## clean (111) surface of iridium, surface Ir atom (bonded to 9 Ir, and to Xe of the adsorbate; level with the adsorbate-free surface's top heavy atom) beside reacted XeF2 (split into Xe (on Ir) and 2 × F (on Ir)), coverage 0.98 per nm²
r2SCAN on r2SCAN+rVV10 geometries results
remark: other products may be lower
Q_Bader of Ir (ground state): -0.01 e
final-state Bader charge of Ir, including the core-hole charge: -0.17 e

## 4H-SiC (space group P63mc), B on C's site, 4H polytype, charge +1, spin 1, on the quasi-cubic site of C, about Cs symmetry, nucleus: Si with 4 C at 1.88 to 1.90 Å, 3.21 Å from the atom with the most spin
DD-PBE0 on HSE06 geometries results
remark: the ground state is unsure
atomic spin population (Voronoi partitioning): 0.009 electrons

## the reaction Cu(CH3)* → Cu* + CH3* on Al-terminated θ-CuAl2(001)
rev-vdW-DF2 results
remark: the saddle has no imaginary mode on a rigid slab
Cu–C distance in the transition state, breaking bond: 2.60 angstrom
zero-point vibrational energy correction to the forward reaction barrier: 0.00 eV

## h-boron nitride, substitutional P on the B site
HSE06 results
maximum stable charge state: 2 e
lowest stable charge state q: 0.00 e

## elementary step NH2* + * → NH* + H* on TaSi2(10-12) with Si termination
rev-vdW-DF2 results
remark: this method missed its lab check; the surface itself rearranges
reaction barrier measured from the adsorbed reactant: 1.28 eV

## amorphous Al2O3 (7.2 F nm⁻²), reaction AlH* + 2 F* → Al vacancy + AlHF2(g) at a top Al atom (originally bonded to 2 O and 2 F), 1.11 nm² cell
r2SCAN+rVV10 results
remark: not checked against measurements; one patch of a glass that a learned potential made; the surface is metastable, as it has a lower form
energy change on desorption of the etch product: 3.13 eV

## the gas-phase dissociation SiFBr2I⁻ → SiFBrI⁻ + Br
ωB97M-V//ωB97X-D3(BJ) results
remark: not checked against measurements
dissociation energy D_0: 2.00 eV

## w-aluminum nitride, C-Ti pair (C_N–Ti_Al), in its lowest form at each charge
r2SCAN results
remark: not checked against measurements
lowest principal value of the force dipole tensor at defect charge q = +1, Fermi level at the top of the valence band (positive when it dilates the crystal): 7.6 eV
middle principal elastic dipole moment at charge +1, Fermi level at VBM (sign convention: positive expands the crystal): 8.1 eV
maximum eigenvalue of the elastic dipole tensor P_ij for q = +1 and E_F = E_VBM (positive = expansive): 8.1 eV

## zircon-type hafnium silicate, substitutional F on the O site, charge +1, atom: O with 1 Si at 1.59 Å and 2 Hf at 2.17 to 2.26 Å, 2.4 Å from the defect
r2SCAN results
QTAIM atomic charge of O in the ground state: -1.49 e
change in O Bader charge relative to the perfect crystal: -0.01 e

## surface reaction AlCl3I* → AlCl3* + I* on the Al-terminated γ-TiAl(110) surface
harmonic transition-state theory on rev-vdW-DF2 results
remark: this method missed its lab check on barriers
log10 of the forward rate coefficient in s⁻¹ at 200 °C: 4.7
log10 of the forward rate coefficient in s⁻¹ at 300 °C: 6.0
log10 of the forward rate coefficient in s⁻¹ at 400 °C: 6.9
log10 of the backward rate constant in site⁻¹ s⁻¹ at 300 °C and unit coverages: 0.4

## gas-phase ion-pair formation e⁻ + SiHMe(OEt) → SiHMe⁻ + OEt⁺ (rearranged) + e⁻
PBE0-D3(BJ)//ωB97X-D3(BJ) results
remark: not checked against measurements
thermodynamic threshold energy at 0 K: 9.30 eV

## amorphous In-Ga-Zn oxide (In:Ga:Zn = 1:1:2), Zn atom (bonded to 4 O; 3.55 Å from the defect) at an O vacancy holding one H (charge -1; as H on metal; the missing O was bonded to 2 In and 2 Zn; nearest metals In at 1.7 Å, Zn at 1.9 Å, Zn at 2.0 Å, Zn at 2.6 Å and Zn at 3.3 Å)
LAK on r2SCAN geometries results
remark: such values missed their lab check; a learned potential made the glass; it may ionize in a larger cell; metals trap two of the electrons, and in HSE06 such forms are almost never as stable as charge +1; includes a lasting rearrangement of the glass
QCC C_Q for Zn-67: 12.8 MHz

## bare ruthenium(0001), reaction BuCN → C5H8N* + H* (by C-H scission; BuCN = pentanenitrile), 1.01 nm² cell, gas at 10 Pa
transition-state theory on r2SCAN+rVV10 results
remark: this method missed its lab check on sticking probabilities; assumes that the H is carried off
log10(r_net / s⁻¹) per site at 150 °C, competing reactions neglected: 4.4
log10(r_net / s⁻¹) per site at 250 °C, competing reactions neglected: 4.4
log10(r_net / s⁻¹) per site at 350 °C, competing reactions neglected: 4.4
log10(r_net / s⁻¹) per site at 450 °C, competing reactions neglected: 4.3

## gas-phase reaction AsF2 → AsF + F
ωB97M-V//PBE0-D3(BJ) results
reaction enthalpy for bond cleavage at 298 K: 445.9 kJ/mol
G(products) − G(reactants) at 298 K and 1 bar: 411 kJ/mol
G(products) − G(reactants) at 500 K and 1 bar: 386 kJ/mol
G(products) − G(reactants) at 700 K and 1 bar: 362 kJ/mol

## Pt2 cluster adsorbed on clean TiN(100), lowest form found, unreacted with the surface
PBEsol results
remark: the same calculation in r2SCAN+rVV10 missed its lab check; the program warned about an electronic state
E_b/n relative to isolated gas-phase atoms (positive = bound): 4.71 eV

## the gas-phase dissociative electron attachment e⁻ + RuCl(CO) → Ru(CO) + Cl⁻
r2SCAN-D4//ωB97X-D3(BJ) results
remark: not checked against measurements; a ground state's spin is unsure
thermodynamic threshold energy at 0 K: 0.04 eV

## Si4O5N2 in the amorphous state, reaction Si-N + HF → Si-F + H-N of one molecule with one Si-N bond, at one 1.73 Å bond picked as typical, with the attacked Si bonded to 2 O and 2 N, and the leaving N to 3 Si at angles of 131° and 131° to the bond
r2SCAN+rVV10 results
remark: barely checked against measurements; a learned potential made the glass; probably about 0.2 eV too low, to judge by coupled cluster on molecules; the highest of 2 saddles; the attacked bond doesn't fully break; a higher saddle may lie on the way
transition state energy E_TS (referenced to the free gas and pristine glass): 0.75 eV
E_act with respect to the molecule's most favorable state next to the bond: 1.28 eV

## a-In–Ga–Zn–O with cation ratio In:Ga:Zn = 5:1:3, In atom (bonded to 5 O; 3.89 Å from the defect) at an O vacancy holding one H (charge -1; as H on metal; the missing O was bonded to 1 Ga and 2 Zn; nearest metals In at 1.6 Å, In at 1.8 Å, Zn at 1.9 Å, Zn at 3.5 Å and In at 3.6 Å)
LAK on r2SCAN geometries results
remark: such values missed their lab check, which had only other elements; a learned potential made the glass; it may ionize in a larger cell; metals trap two of the electrons, and in HSE06 such forms are almost never as stable as charge +1
quadrupole coupling constant C_Q of ¹¹⁵In: -190 MHz

## one Zn-for-Al substitution 2.8 Å deep in RuAl(100) with Al termination
rev-vdW-DF2 results
height of the zinc atom over the uppermost atoms of the pristine surface: -2.79 angstrom
off-center displacement of Zn: 0.02 angstrom
closest zinc–ruthenium contact distance: 2.60 angstrom
closest zinc–aluminum contact distance: 2.79 angstrom
AIM atomic charge q_Zn: 0.25 e
maximum atomic displacement d_max in the host: 0.02 angstrom

## SiH2I2 on O-precovered Mo(110) (half monolayer, threefold hollows, 2×1 periodicity), coverage 0.89 per nm², reacted: split into SiH2 (on O) and 2 × I (on Mo), 2 I-Si bonds opened
rev-vdW-DF2 results
remark: not checked against measurements; other products may be lower
adsorption energy with surface reaction, referenced to the gas-phase molecule (exothermic negative): -2.79 eV

## Ca-doped BaZrO3 perovskite (6 Ca replacing Ba per 8 f.u.), one quasi-random cell, stress-free, space group P42mc, pseudocubic axes a ≤ b ≤ c
LDA results
remark: not checked against measurements; the perovskite cell's tilts and polarity may come from its cation order; includes local shifts around the defects
mean polar displacement Δ_Zr along a: 0.081 angstrom
average polar displacement of Zr along b: 0.000 angstrom
average Zr polar off-centering along c: 0.000 angstrom

## reaction HI* + O* → OH* + I* on Al/Sc-terminated Al3Sc(111)
optB88-vdW//rev-vdW-DF2 results
remark: not checked against measurements
Δ_rE for separately adsorbed species: -0.64 eV

## nickel monosilicide (space group No. 62), random substitution of silicon by boron, 12.0 per 100 lattice sites, or 24% of the Si sites
r2SCAN on PBEsol geometries results
remark: a cell changed shape, which a film might not allow
density of states at the Fermi level: 0.25 states/(eV atom)

## diamond cubic silicon, interstitial Ge atom, charge +1, spin 1/2, about C3v symmetry, nucleus: Si with 4 Si at 2.36 Å, 6.75 Å from the atom with the most spin
r2SCAN on HSE06 geometries results
remark: this charge is never the stable one; probably depends on the cell's size; the isotropic part lacks core polarization
²⁹Si isotropic hyperfine coupling constant: -12.7 MHz
anisotropic HF interaction constant b for ²⁹Si (defined by A∥ = a + 2b): -0.40 MHz

## gas-phase dissociative ionization e⁻ + GaMe2(iBu) → GaMe2 + iBu⁺ (rearranged) + 2 e⁻
r2SCAN-D4//ωB97X-D3(BJ) results
remark: not checked against measurements
thermodynamic threshold energy at 0 K: 9.31 eV

## Sn4RhLi (space group No. 140), r2SCAN structure
r2SCAN+SOC + Boltzmann transport with a constant mean free path results
remark: the same calculation in r2SCAN missed its lab check; may not be converged; so anisotropic that a polycrystal's value can lie far from the mean
apparent carrier conc. n_Hall at 295 K (from magnitude of avg. R_H): 5.02 ×10²² cm⁻³
μ_H/λ at 295 K (mean free path λ in nm): 0.355 cm² V⁻¹ s⁻¹

## reaction [Ru(H2O)6]²⁺ + SO4²⁻ ⇌ [Ru(SO4)(H2O)5] + H2O in aqueous solution, ligand, in any protonation state: sulfate
PBE0-D3(BJ)/SMD//B3LYP-D4 with 12 explicit outer waters results
remark: the same calculation in ωB97M-V/SMD missed its lab check; the method's mean absolute error on like measurements is 2.2 log units; a structure keeps a stray imaginary mode
base-10 logarithm of the binding constant K at 25 °C: 5.5

## LiNbO3-type lithium tantalate, substitutional As on the Ta site, with the pure elements as reservoirs
rev-vdW-DF2 with HSE06 band edges results
remark: not checked against measurements
defect formation energy with E_F halfway between the VBM and CBM: 6.64 eV
ground-state defect charge for E_F − E_V = E_g/2: 0.00 e

## beta-silicon nitride, Si-vacancy pair (Si_N–Va_N), in its lowest form at each charge
r2SCAN results
remark: its two charges lie on unlike sites or axes; not checked against measurements
E(0/2-) - E_VBM: 2.97 eV
pressure coefficient of the (0/-2) transition level relative to the valence band maximum: -3 meV/GPa
pressure coefficient of the energy separation from the (0/-2) level up to the CBM: 18 meV/GPa

## unsupported (111) nanosheet of 5 cation layers taken from the cubic P-43m polymorph of HfO2, with 2 H2O taken up on each face per 44 Å² cell
r2SCAN+rVV10 results
remark: not checked against measurements; the film left that phase as it relaxed, and what it became depends on the search; sensitive to the arrangement of H
expansion (+) or contraction (−) of the 1–2 cation layer spacing relative to bulk (numbering starts at the face with the higher vacuum level): 2.3 %
expansion (+) or contraction (−) of the 2–3 cation layer spacing relative to bulk (numbering starts at the face with the higher vacuum level): 2.2 %
expansion (+) or contraction (−) of the 3–4 cation layer spacing relative to bulk (numbering starts at the face with the higher vacuum level): 2.5 %
expansion (+) or contraction (−) of the 4–5 cation layer spacing relative to bulk (numbering starts at the face with the higher vacuum level): 3.9 %

## a-InGaZnO4 with OH coverage of 6.9 nm⁻², F atom (in F6Mo; bonded to Mo, and to Zn of the surface) of reacted MoF6 (turned into F6MoO (with O from the slab, on In and Zn)), coverage 0.86 per nm²
HSE06 ΔSCF on r2SCAN+rVV10 geometries results
remark: not checked against measurements; one small patch, and a learned potential made the glass; the surface is metastable, as it has a lower form; other products may be lower
F 1s XPS chemical shift referenced to the F atom bonded to Mo in the free MoF6 molecule: -3.29 eV

## the gas-phase reaction BH2I → BH2 + I
CCSD(T)//PBE0-D3(BJ) results
remark: not checked against measurements
Δ_rH(298 K): 359.8 kJ/mol